Simulation summary

When the CrMo4W4 (110) surface (Fmmm) (8.0-Å-thick slab) is calculated with HSE12s, the theoretical bandgap energy is 0.00 eV.
When Sr2TeH2 (C2/m) is calculated with hybrid DFT (HSE06), the V/N is 22.6 Å³ per atom.
When a (100) film of Ni8Pt2Fe (slab thickness of about 12 Å, surface indexed in the ordered cell) is calculated with AM05, the electron work function is 4.54 eV.
We ran hybrid DFT (HSE06) on titanium incorporated on the scandium sublattice (Ti_Sc) (site 3 of 3) in InSc3N4 (Cmmm) (1 in every 12 substituted) (remark: doubtful: it includes the strain energy of another functional's geometry) and found that its substitutional energy is 1.25 eV.